The initial uptake of bis(cyclopentadienyl)ruthenium with no inhibitor on uncovered Ru(0001) versus amorphous Si3N4 with surface densities of 4.3 F and 4.3 NH per nm² (p_precursor = 10 Pa) was studied in transition-state theory on optB88-vdW//r²SCAN+rVV10 (no better than guessing on published processes) (remark: r2SCAN+rVV10 missed its lab check on sticking probabilities; first steps on ideal surfaces, not a film's selectivity; one patch of a glass that a learned potential made; the slab has a lower form; this approach missed its lab check on selectivity; uptake on Ru(0001) may be too high; uptake on fluorinated Si3N4 may be too high), where its log10(r(Ru(0001))/r(fluorinated Si3N4)) at 250 °C equals 20.1 and its log10(r(Ru(0001))/r(fluorinated Si3N4)) at 350 °C equals 16.8.